First-principles data

TiCpCl3 adsorbed on Si-terminated C54-TiSi2(111) precovered with 17.6 Ti per nm², 1.36 nm² cell by rev-vdW-DF2 (remark: the program warned about an electronic state; an adsorbed state may be short-lived; it may split as it lands) => shortest adsorbate-surface Ti-Ti bond length 2.78 angstrom, minimum adsorbate–surface C–Ti distance 2.40 angstrom, minimum adsorbate–surface Cl–Ti distance 2.39 angstrom, maximum Ti–C bond distance in the adsorbate 2.44 angstrom, longest carbon-carbon bond length in the adsorbate 1.44 angstrom, maximum Ti–Cl bond distance in the adsorbate 2.72 angstrom